[r²SCAN+rVV10] Pr-doped polar orthorhombic Hf0.5Zr0.5O2 (Pca2₁) with Pr on 18.8% of cation sites and charge-compensating vacancies on 4.69% of O sites, stress-free, one quasi-random Hf13Zr13Pr6O61 cell (remark: the polar phase is strongly distorted): average Born effective charge of Pr = 4.14 e, average Born effective charge of Hf = 5.20 e, average Born effective charge of Zr = 5.29 e, average Born effective charge of O = -2.64 e